Simulation summary

Crystal; Space group; Method; Result
Ga2InCa8; C2/m, monoclinic; r2SCAN; "elastic constant (C11) 48.7 GPa; elastic constant (C12) 12.0 GPa; elastic constant (C13) 13.4 GPa; elastic constant (C22) 59.5 GPa; elastic constant (C23) 19.0 GPa; elastic constant (C33) 51.8 GPa"
Al(HPO4)(H2PO4)·H2O; P21/c; r2SCAN+rVV10; "elastic constant (C44) 46.2 GPa; elastic constant (C55) 27.5 GPa; elastic constant (C66) 41.7 GPa; elastic constant (C15) -9.4 GPa; elastic constant (C25) -4.8 GPa; elastic constant (C35) -18.3 GPa"
Sr6Li23; Fm-3m, cubic; r2SCAN; "elastic constant (C11) 19.4 GPa; elastic constant (C12) 10.2 GPa; elastic constant (C44) 8.1 GPa"
Rb2Cu(H2P2O7)2·2H2O; P-1, triclinic; r2SCAN; "elastic constant (C11) 63.0 GPa; elastic constant (C12) 9.2 GPa; elastic constant (C13) 3.7 GPa; elastic constant (C22) 46.5 GPa; elastic constant (C23) 9.7 GPa; elastic constant (C33) 38.7 GPa"
CuMoTeO6; P21212; r2SCAN+rVV10; "elastic constant (C44) 20.9 GPa; elastic constant (C55) 24.5 GPa; elastic constant (C66) 59.0 GPa"
C12H8F12I2N2; P-1, triclinic; r2SCAN+rVV10; "elastic constant (C44) 12.8 GPa; elastic constant (C55) 5.2 GPa; elastic constant (C66) 4.5 GPa; elastic constant (C14) 4.3 GPa; elastic constant (C15) -1.8 GPa; elastic constant (C16) -1.5 GPa"
SnIn2Pd3Y3; Amm2, orthorhombic; r2SCAN; "elastic constant (C44) 45.9 GPa; elastic constant (C55) 53.9 GPa; elastic constant (C66) 51.6 GPa"
RbCeNiS3; Cmcm; r2SCAN+rVV10; "elastic constant (C11) 99.0 GPa; elastic constant (C12) 20.3 GPa; elastic constant (C13) 9.5 GPa; elastic constant (C22) 37.5 GPa; elastic constant (C23) 17.3 GPa; elastic constant (C33) 118 GPa"